| crystal | space group | case | method | remark | result |
|---|---|---|---|---|---|
| CaYTiPt2 | I-4m2 | on the lattice of CaScTiPt2 | DFT (r2SCAN) | - | (ρλ)_c 16.89 10⁻¹⁶ Ω m² |
| LaYInCd | F-43m | - | rev-vdW-DF2 | - | bulk modulus K 55 GPa |
| MoGeO2 | R-3m | - | DFT (r2SCAN) | - | E_f -1.28 eV/atom |
| LiHgBiF6 | P3 | -0.5% uniaxial strain along [0001] | DFT (r2SCAN) | - | lowest optical-branch frequency at the BZ center (negative for an imaginary mode) 53.05 cm^-1; mean electronic dielectric constant ε∞ 3.193; static refractive index n(0) averaged over directions 1.787; extraordinary minus ordinary refractive index 0.042 |
| SrAlGaB2O7 | R3 | -1.5% biaxial strain in the (0001) plane | DFT-PBEsol | - | lowest optical-branch frequency at the BZ center (negative for an imaginary mode) -36.07 cm^-1 |
| ordered In0.25Al0.75Se | No. 186 | at 3 GPa | r2SCAN+D3(BJ) | without LO-TO splitting | maximum zone-center phonon frequency (no LO-TO splitting) 477 cm^-1 |
| Cs6OS2 | No. 164 | - | DD-PBE0 | - | theoretical VBM–CBM gap 3.80 eV |
| Hf3S5Se | R3 | - | r2SCAN+D3(BJ) | - | lowest optical-branch frequency at the BZ center (negative for an imaginary mode) 57.55 cm^-1 |